Simulation summary

Compound  Symmetry  System  Theory  Remark  Calculated VBM–CBM gap [eV]
KRbH4N2  #6  -  PBE0  -  4.44
Co4HfSc  #216  -  GGA-PBE  -  0.00
PdPtIr2Si4  #6  +0.8% biaxial strain in the (001) plane  r²SCAN  -  0.00
GeSi5N8  #6  +2% biaxial strain in the (001) plane, other dimensions held  HSE06@PBE  -  5.18
TiPN3  #38  -  GW (G0W0 from PBEsol)  -  1.77
ZnCdNiFe  #25  +2.4% biaxial strain in the (001) plane  GGA-PBE  -  0.00
Al3YN4  #166  -  GGA-PBE  -  0.48
GeSb2S4  -  atomically thin sheet  PBE+D2  doubtful: the gap is so narrow that the bands may be crossed or inverted  0.11